{"formula": "BeAl₂SiP₄", "sg": "I4̄", "xc": "HSE06", "calculated least direct gap [eV]": 1.97, "density [g/cm³]": 2.42, "energy above competing phases [meV/atom]": 18}
{"formula": "TaTeI₃", "sg": "C2/c", "xc": "HSE06", "calculated least direct gap [eV]": 1.64, "calculated band gap with spin-orbit coupling [eV]": 1.59, "density [g/cm³]": 5.48, "energy above competing phases [meV/atom]": -14}
{"formula": "Ga₅AlO₉", "sg": "P3̄", "xc": "r²SCAN+rVV10", "volume [Å³/atom]": 9.4}
{"formula": "ThRu₄Si₆", "sg": "I4̄2m", "xc": "HSE06", "calculated least direct gap [eV]": 0.59, "calculated band gap with spin-orbit coupling [eV]": 0.31}
{"formula": "LiCa₃SbO₆", "sg": "R3̄c", "xc": "r²SCAN", "net magnetic moment [μB/atom]": 0.00}
{"formula": "LuScAl", "sg": "P4mm", "xc": "r²SCAN", "formation energy [eV/atom]": -0.29}
{"formula": "Ba₂Ca₃Si₂N₆", "sg": "C2/c", "xc": "r²SCAN", "density [g/cm³]": 4.21, "energy above competing phases [meV/atom]": -4, "cohesive energy [eV/atom]": 4.99}
{"formula": "CaSnTeSe", "sg": "P4/mmm", "xc": "HSE06", "calculated band gap [eV]": 0.17}
{"formula": "HfSnO₃", "sg": "R3̄", "xc": "r²SCAN+rVV10", "density [g/cm³]": 6.74, "energy above competing phases [meV/atom]": 149, "cohesive energy [eV/atom]": 6.50}
{"formula": "Nb2MoGe2", "sg": "P4/mbm", "case": "(201) surface", "xc": "r²SCAN", "surface energy [J/m2]": 1.69}
{"formula": "Pr3Ag3Sb4", "sg": "I-43d", "xc": "r²SCAN+rVV10", "remark": "4f moments left out", "net magnetic moment [μB/atom]": 0.00}
{"formula": "Ba₄Sr₄Ca₄H₅F₁₉", "sg": "P4̄2m", "case": "Na incorporated on the Ca sublattice", "xc": "the study of a defect (r²SCAN, against HSE06's band edges)", "dopant's formation energy in mid-gap [eV]": 1.50}